Q: What does harmonic transition-state theory on optB88-vdW//rev-vdW-DF2 give for SiHSiH* → 2 SiH* on Ru(10-11) (remark: the same calculation in rev-vdW-DF2 missed its lab check on barriers)?
A: The log₁₀(k_−1/s⁻¹), reverse step, per site with θ = 1 for each reacting adsorbate, T = 300 °C is 6.0.

Q: What does RPBE give for vacancy-mediated fluorine diffusion on the nitrogen sublattice in theta-tantalum nitride (space group P-6m2) (path: the lowest for long-range travel within one plane) (remark: a rival form or path lies close; a doubtful electronic state; not checked against measurements)?
A: The lowest eigenvalue of the saddle-point elastic dipole tensor relative to the orientation-averaged ground state (positive for lattice expansion) is 0.7 eV, the second-largest eigenvalue of the migration dipole tensor P_sad − ⟨Pgs⟩, ground state averaged over its orientations, positive sign for dilation is 6.7 eV and the max. principal value of the migration dipole tensor, transition state minus orientational average of the ground state (> 0 for expansion) is 11.2 eV.

Task: estimate the r²SCAN result for a substitutional chlorine impurity (Cl_O) in an amorphous oxide of In and Zn in the atomic ratio 1:1 (Fermi level at Ec, μ referenced to ½E[Cl2] and ½E[O2]) (remark: a learned potential made the glass; not checked against measurements; the sites that gave a value needn't be typical; some sites trap no further electrons; some of its traps are shallow in r2SCAN, and may ionise in a larger cell).
Answer: site-to-site variation (standard deviation) of ΔHf for the defect with charge -1 0.78 eV

Q: What does r²SCAN give for an In atom (bonded to 6 O; 3.32 Å from the defect) at an O vacancy (charge +2; the missing O was bonded to 1 In and 2 Zn; nearest metals Zn at 1.9 Å, Zn at 2.3 Å, In at 2.4 Å, Zn at 3.3 Å and In at 3.3 Å) in non-crystalline InGaZnO4 formed by cooling at 270 kelvin per picosecond (remark: not checked against measurements; a learned potential made the glass; without the cell's charged background, about 0.2 eV higher per unit of positive charge; with the core hole its sign may differ)?
A: The initial-state contribution to the In 1s binding energy shift from the average over In atoms in the defect-free film is 0.20 eV and the initial-state In 1s core-level shift (CLS) from the same atom's binding energy in the pristine structure is -0.34 eV.

Q: What does r2SCAN+rVV10 give for the reaction O-Mo(NMe2)3* + H2O → O-Mo(NMe2)2(OH)* + HNMe2 (co-reactant's ligand exchange; following O-H* + Mo(NMe2)4 → O-Mo(NMe2)3* + HNMe2; the grafted Mo is bonded to one O of the surface) on hydroxylated (101) surface of α-cristobalite SiO2, 4.9 OH nm⁻², all single silanols (in-plane supercell area 1.63 nm²)?
A: The Bader charge of reacting Mo (TS) is 1.96 e and the Bader charge of reacting N (TS) is -1.14 e.

Task: estimate the RPBE result for F solute at the 52.2° asymmetric (3 -4 0)/(2 -11 10) boundary, Σ75, in FCC Rh (lowest-lying configuration found, 3.69 solute atoms nm⁻²) (remark: not checked against measurements; the solute changed the boundary's structure).
Answer: per-solute average segregation energy vs. the ground-state site in bulk Rh, negative if bound -2.09 eV

Q: What does rev-vdW-DF2//r2SCAN+rVV10 give for H2 adsorbed on Si0.5Ge0.5(100)-(2×1), with one Cl on each dimer atom (coverage 0.82 per nm², intact) (remark: not checked against measurements; one random arrangement of the alloy)?
A: The adsorption energy (negative if bound) is -0.04 eV.

Q: What does r²SCAN give for bcc Mo Σ5 (001) twist grain boundary containing S (solute coverage of one atom per 0.99 nm²) (remark: only its sign was checked against measurements)?
A: The effect of solute on work of separation, per solute atom, Rice-Wang (positive = cohesion-enhancing, negative = embrittling), ground-state solute site on either fracture surface is -2.33 eV and the change in ideal work of separation per area, solute in its most stable free-surface site on either side is -0.38 J m⁻².